Formula  Symmetry  Method  Formation energy [eV per atom]
NbAu4  I4/mmm  PBEsol+SOC  -0.12